DFT results

- Ga5NP2As2 (R3m): PET-OMAD-S (machine-learned potential) bulk modulus 80 GPa